First-principles data

We ran r²SCAN on amorphous CaO-SiO₂-Al₂O₃ (molar ratio 44.9:42.7:12.4) (remark: a learned potential made the glass) and found that its static dielectric constant is 8.36.